DFT results

## pristine cobalt (0001) substrate, surface Co atom (bonded to 9 Co, and to 2 C of the adsorbate; 0.2 Å above the adsorbate-free surface's top heavy atom) beside the adsorbed product of the step ZnEt2 → ZnEt* + Et*, coverage 1.19 per nm²
RPBE ΔSCF on r²SCAN+rVV10 geometries results
remark: its lab check passed, but had no case like this; its calibration, in a metal, may not carry over; the product may have lower forms; about the mean of a spin-split line
Co 2p3/2 core-level binding energy relative to E_F (calibrated against one experimental peak): 778.18 eV